Calculated properties

Within rev-vdW-DF2, the reaction AlH2(MeCp)* → AlH(MeCp)* + H* on Al-terminated D023-ZrAl3(110) is found to have a Al-H distance in the transition state (breaking bond) of 3.20 Å, a magnitude of the transition state's imaginary frequency (rigid slab) of 369 cm-1, a net Bader charge on the adsorbate in the transition state of -1.42 e and a zero-point correction to the forward barrier of -0.07 eV.

the reaction AlHI* → AlI* + H* on Al-terminated NiAl(100) was studied in rev-vdW-DF2, where its Al-H distance in the transition state (breaking bond) equals 2.75 Å, its magnitude of the transition state's imaginary frequency (rigid slab) equals 495 cm-1, its net Bader charge on the adsorbate in the transition state equals -0.81 e and its zero-point correction to the forward barrier equals -0.06 eV.

Within rev-vdW-DF2, the AlH(CH3)2* → Al(CH3)2* + H* step on the (001) face of Al/Cu-terminated η2-CuAl, indexed with b < c < a is found to have a Al-H distance in the transition state (breaking bond) of 2.62 Å, a magnitude of the transition state's imaginary frequency (rigid slab) of 362 cm-1, a net Bader charge on the adsorbate in the transition state of -0.20 e and a zero-point correction to the forward barrier of -0.08 eV.